At the r²SCAN level, the (110) surface of cubic Sr2Si (Fm-3m) (ending in Sr2Si over Sr2Si, from the bulk band edges) shows a conduction band minimum below the vacuum level of 2.63 eV. According to HSE06, H at an interstitial site in Al2Cu2SeS3 (C2) has a (+1/−1) charge transition level above the VBM of 1.13 eV and a (+1/−1) charge transition level below the CBM of 1.72 eV.